DFT results

At the r2SCAN meta-GGA level, the C–Mg complex (C_O–Mg_Hf) in ferroelectric orthorhombic HfO2 (lowest formation energy configuration for each q) (remark: its two charges lie on unlike sites or axes; not checked against measurements) shows a (4+/2+) thermodynamic transition level above the valence band edge of 1.53 eV, a ∂(ε(+4/+2) − E_VBM)/∂P of -7 meV/GPa and a pressure dependence of the (+4/+2) level depth below E_C, d(E_C − E_T)/dP of 19 meV/GPa.
According to HSE06 hybrid DFT, As on O's site in ZnInGaO4 (space group R3m) (on the 3a site with 1 Ga + 3 Zn neighbours at a mean 1.98 Å) (remark: the host's gap may be too narrow; not checked against measurements) has a (0/−) thermodynamic transition level above the valence band edge of 2.52 eV and a (0/−) thermodynamic transition level below the conduction band edge of 0.52 eV.
At the DD-RSH-CAM + a hydrogenic model with r2SCAN's band mass level, As substituting for Si in 4H-SiC (substitutional site 2a, coordination number 4 with C ligands, mean bond length at the site 1.88 Å) (remark: this method missed its lab check) shows a (+/0) thermodynamic transition level above the valence band edge of 3.29 eV and a (+/0) thermodynamic transition level below the conduction band edge of 0.05 eV. When SiC (4H, P63mc) is measured, the defect level below the conduction band is 127 meV (for As, donor, cubic site) and the defect level below the conduction band is 67 meV, or 0.067 eV (for As, donor, hexagonal site, Hall effect).
At the HSE06 hybrid DFT level, F substituting for O in ordered Hf0.5Zr0.5O2 (space group P-1, no. 2) (ordered alloy, 2i site coordinated by 1 Hf, 2 Zr and 1 O, mean distance 2.20 Å) (remark: the host's gap may be too narrow; this method missed its lab check) shows a (+/0) thermodynamic transition level above the valence band edge of 5.22 eV and a (+/0) thermodynamic transition level below the conduction band edge of 0.23 eV.
At the HSE06 hybrid DFT level, the Ca interstitial in diamond cubic Si (lowest formation energy configuration for each q) (remark: the spin is unsure) shows a (+/0) thermodynamic transition level above the valence band edge of 1.13 eV, a ∂(ε(+1/0) − E_VBM)/∂P of -18 meV/GPa and a pressure dependence of the (+1/0) level depth below E_C, d(E_C − E_T)/dP of 0 meV/GPa.
At the DD-r2SCAN level, the C–P complex (C_Si–P_Si) in β-Si3N4 (lowest formation energy configuration for each q) (remark: not checked against measurements) shows a (0/−) thermodynamic transition level above the valence band edge of 4.52 eV, a ∂(ε(0/-1) − E_VBM)/∂P of 12 meV/GPa and a pressure dependence of the (0/-1) level depth below E_C, d(E_C − E_T)/dP of 2 meV/GPa.
At the DD-r2SCAN level, the B–vacancy complex (B_Ga–V_N) in wurtzite GaN (lowest formation energy configuration for each q) (remark: its two charges lie on unlike sites or axes; not checked against measurements) shows a (3+/+) thermodynamic transition level above the valence band edge of 0.91 eV, a ∂(ε(+3/+1) − E_VBM)/∂P of -38 meV/GPa and a pressure dependence of the (+3/+1) level depth below E_C, d(E_C − E_T)/dP of 76 meV/GPa.
According to r2SCAN+rVV10 + spin-orbit coupling, Ba_Mo point defect in suspended monolayer 2H-MoS2 (remark: the same atoms are lower as another defect; such values missed their lab check) has a (+/0) thermodynamic transition level above the valence band edge of 0.07 eV, a (+/0) thermodynamic transition level below the conduction band edge of 1.66 eV, an ε(+1/0) vs. vacuum of -6.06 eV, a (0/−) thermodynamic transition level above the valence band edge of 1.02 eV, a (0/−) thermodynamic transition level below the conduction band edge of 0.71 eV and an ε(0/-1) vs. vacuum of -5.10 eV.
According to DD-RSH-CAM + a hydrogenic model with r2SCAN's band mass, the Si interstitial in w-InN (remark: an unsure finite-size correction; a lower state may be missing; this method missed its lab check) has a (+/0) thermodynamic transition level above the valence band edge of 0.68 eV and a (+/0) thermodynamic transition level below the conduction band edge of 0.00 eV.
According to DD-RSH-CAM, the Mn interstitial in β-Ga2O3 (remark: a lower state may be missing; less sure for a partly filled d or f shell; a charge may not be stable; the host's gap may be too wide; this method missed its lab check) has a (4+/3+) thermodynamic transition level above the valence band edge of 1.85 eV, a (4+/3+) thermodynamic transition level below the conduction band edge of 3.89 eV, a (3+/2+) thermodynamic transition level above the valence band edge of 1.91 eV and a (3+/2+) thermodynamic transition level below the conduction band edge of 3.83 eV.
According to DD-RSH-CAM, Hf substituting for B in h-BN (space group P63/mmc, no. 194) (remark: spin-orbit coupling matters here, and is left out; less sure for a partly filled d or f shell; this method missed its lab check) has a (+/0) thermodynamic transition level above the valence band edge of 4.60 eV, a (+/0) thermodynamic transition level below the conduction band edge of 2.13 eV, a (0/−) thermodynamic transition level above the valence band edge of 5.48 eV, a (0/−) thermodynamic transition level below the conduction band edge of 1.25 eV, a (−/2−) thermodynamic transition level above the valence band edge of 6.41 eV and a (−/2−) thermodynamic transition level below the conduction band edge of 0.32 eV.
At the G₀W₀@r2SCAN + r2SCAN relaxation energies level, W substituting for Zr in polar orthorhombic ZrO2 (remark: spin-orbit coupling matters here, and is left out; less sure for a partly filled d or f shell; the carriers may be the host's own; a charge may not be stable; the host's gap may be too narrow; not converged with the cell's size; not checked against measurements) shows a (3−/4−) thermodynamic transition level above the valence band edge of 5.28 eV.
According to r2SCAN with HSE06 band edges, Sb substituting for Al in ordered Sc0.125Al0.875N (space group Cm, no. 8) (atomically ordered alloy, substitution at the 2a Wyckoff site, 4 neighbouring N atoms, average site–N distance 1.91 Å) (remark: the host's gap may be too narrow) has a (0/−) thermodynamic transition level above the valence band edge of 4.26 eV, a (0/−) thermodynamic transition level below the conduction band edge of 1.08 eV, a (−/2−) thermodynamic transition level above the valence band edge of 4.52 eV and a (−/2−) thermodynamic transition level below the conduction band edge of 0.83 eV.
According to dielectric-dependent range-separated hybrid r2SCAN, Os on W's site in free-standing monolayer 2H-WSe2 (remark: such values missed their lab check) has a (2+/+) thermodynamic transition level above the valence band edge of 0.21 eV, a (2+/+) thermodynamic transition level below the conduction band edge of 2.36 eV, an ε(+2/+1) vs. vacuum of -5.55 eV, a (+/0) thermodynamic transition level above the valence band edge of 1.01 eV, a (+/0) thermodynamic transition level below the conduction band edge of 1.57 eV and an ε(+1/0) vs. vacuum of -4.76 eV.
At the DD-r2SCAN level, P on O's site in α-Al2O3 (space group R-3c) (net spin 1 μB at charge +2 and 0 μB at charge +1, in a metastable form at charge +1) (remark: one charge is never the lowest (negative U)) shows a (2+/+) thermodynamic transition level above the valence band edge of 3.86 eV and a (2+/+) thermodynamic transition level below the conduction band edge of 6.29 eV.